DFT results

Formula & Symmetry & Case & Theory & Remark & Result \\
\hline
C & Fd$\bar{3}$m, cubic & point defect Cl$_{\mathrm{C}}$, charge 0, spin 3/2, about C2v symmetry, nucleus: C with 4 C at 1.52 to 1.55 Å, 2.3 Å from the atom with the most spin, mean of 2 alike & r2SCAN on HSE06 geometries & the ground state is unsure; in a test radical the isotropic part was over 25% off the all-electron value & isotropic ¹³C hyperfine coupling a 9.90 MHz; axial ¹³C hyperfine coupling b (A∥ = a + 2b) 0.78 MHz \\
adsorbed SiH$_3$F on Si-terminated CoSi$_2$(111) & - & - & detailed balance with unit sticking on r2SCAN+rVV10//rev-vdW-DF2 & the same calculation in rev-vdW-DF2 missed its lab check on binding energies & log10 of the desorption rate constant in s⁻¹ (200 °C) 12.5; log10 of the desorption rate constant in s⁻¹ (300 °C) 12.7; log10 of the desorption rate constant in s⁻¹ (400 °C) 12.9 \\
gaseous GeMe3(dmae) & - & name: (2-dimethylaminoethoxy)trimethylgermane & binary-encounter-Bethe (BEB) theory on Hartree-Fock orbitals with an ωB97M-V threshold & not checked against measurements & peak total electron-impact ionization cross section 26.0 Å²; electron energy at the peak of the ionization cross section 76 eV \\
amorphous Ga2O3 & - & O atom (neighbours Ga at 1.82 Å (which has 4 O), Ga at 1.89 Å (4 O), Ga at 2.11 Å (5 O); 2.31 Å from the defect) at an O vacancy (charge +2; the missing O was bonded to 4 Ga; nearest metals Ga at 2.1 Å, Ga at 2.2 Å, Ga at 2.3 Å, Ga at 2.4 Å and Ga at 3.3 Å) & r2SCAN ΔSCF & not checked against measurements; a learned potential made the glass; without the cell's charged background, about 0.2 eV higher per unit of positive charge & core-level O 1s binding-energy shift (relative to its element's mean in the defect-free film) 0.49 eV \\
amorphous SiO2 with 4.1 OH per nm² & - & reaction O-H* + RuO4 → O-RuO3(OH)* at a full inhibitor layer of butanoic acid (bound by nPrCOOH + OH* → C4H7O2* + H2O; 3.4 per nm²), less one molecule per cell,, 1.45 nm² cell & optB88-vdW//r2SCAN+rVV10 & not checked against measurements; one patch of a glass that a learned potential made; the slab has a lower form & transition-state energy (relative to the separated reactants) 0.64 eV; activation barrier (from the adsorbed state) 1.22 eV; shift of the transition-state energy by the inhibitor (inhibited less uninhibited surface, each at its best site) 0.11 eV; reaction energy (from the separated reactants to the adsorbed products) 0.58 eV \\
reaction Mo(s) + H2O2(g) → MoO2(s) + H2(g) & - & - & RPBE//rev-vdW-DF2 & not checked against measurements & electronic reaction energy -3.96 eV; reaction free energy with each gas at 1 bar (200 °C) -3.80 eV; reaction free energy with each gas at 1 bar (300 °C) -3.73 eV; reaction free energy with each gas at 1 bar (400 °C) -3.66 eV \\
Ru atom dissolved interstitially in amorphous Y$_2$Si$_2$O$_7$ & - & in charge state +3, E$_F$ = (E$_{VBM}$ + E$_{CBM}$)/2, averaged over the most favourable site per cell & DD-PBE0 on r2SCAN geometries & not checked against measurements; a learned potential made the glass & solution energy (against a free Ru atom) -2.38 eV \\
wurtzite GaN & P63mc & Ag on Ga's site, in the growth that favours it most, with chemical potentials relative to the elements of 0 eV for Ag and -0.27 eV for Ga & r2SCAN with HSE06 band edges + a polaron self-interaction correction & not checked against measurements & formation energy with Fermi level at valence band top (charge -1) 7.22 eV; formation energy with Fermi level in mid gap 5.62 eV \\
dissociation of adsorbed H$_2$ into 2 H adatoms on Ru(10$\bar{1}$5) at a Cp coverage of 2.4 nm⁻² & - & simulation cell of 1.69 nm² in the surface plane & RPBE//rev-vdW-DF2 & the search may have missed a lower arrangement of the layer & activation barrier from the adsorbed reactant 0.01 eV; reverse activation barrier from the separately adsorbed products 0.58 eV; energy of the transition state relative to the gas-phase reactant -0.22 eV \\
Mn-for-Al substitution at the Σ5 (310)[001] symmetric tilt grain boundary in NiAl of CsCl type & - & solute at its minimum-energy site, area per solute 0.78 nm² & r²SCAN & - & shortest Mn-Ni distance from the solute 2.64 Å; shortest Mn-Al distance from the solute 2.85 Å; Hirshfeld magnetic moment of the Mn solute 3.92 μB; Voronoi volume of the Mn solute 14.2 Å³ \\
monoclinic HfO2 & P21/c & P on Hf's site, charge +1, P relaxed off the site & PBEsol & - & on-site force constant of P (softest direction) 39.5 eV/Å²; on-site force constant of P (intermediate direction) 53.4 eV/Å²; on-site force constant of P (stiffest direction) 60.7 eV/Å² \\
wurtzite-type ZnO containing La at 12.5% of cation sites and charge-balancing cation vacancies at 6.25% of cation sites & - & zero pressure, one Zn$_{39}$La$_6$O$_{48}$ SQS, single-domain state & r²SCAN & not checked against measurements & elastic constant C11 155 GPa; elastic constant C12 103 GPa; elastic constant C13 88 GPa; elastic constant C33 167 GPa; elastic constant C44 33 GPa \\
6-atom Co cluster on clean beta-phase Si$_3$N$_4$(0001) & - & adsorption only, no surface reaction & HSE06+D3(BJ)//r2SCAN+rVV10 & the same calculation in r2SCAN+rVV10 missed its lab check; an atom lies within the surface; the program warned about an electronic state; the surface is metastable, as it has a lower form & energy of the heaped or upright form less the flat-lying form 1.28 eV \\
nitrogen interstitial in the subsurface region of Rh(100) & - & 1.7 N/nm², most stable site at depth ≤ 2.15 Å & rev-vdW-DF2 & - & height of N above the clean surface's top atoms -0.51 Å; distance from N to the nearest Rh 1.87 Å; Bader charge of N -0.71 e \\
amorphous MoO$_3$ with 4.1 OH/nm² (model of the native oxide on Mo) & - & reaction Ru(acac)2(CO)2 → Ru(acac)2(CO)* + CO (Ru(acac)2(CO)2 = bis(acetylacetonato)dicarbonylruthenium), lateral cell area: 1.46 nm² & r2SCAN+rVV10 & this method missed its lab check on barriers; from a constrained structure, not a true saddle; its electronic state is in doubt; one patch of a glass that a learned potential made & activation barrier (from the adsorbed state) 1.94 eV; transition-state energy (relative to the separated reactants) 0.69 eV \\
amorphous In-Ga-Zn oxide (In:Ga:Zn = 3:1:1) & - & O atom (bonded to 3 In and 1 Ga; 3.03 Å from the defect) at an O vacancy (charge 0; the missing O was bonded to 3 In; nearest metals In at 1.9 Å, In at 1.9 Å, In at 2.0 Å, Ga at 3.5 Å and In at 3.8 Å) & HSE06 on r2SCAN geometries & such values missed their lab check; a learned potential made the glass & quadrupole coupling C_Q of ¹⁷O -2.78 MHz \\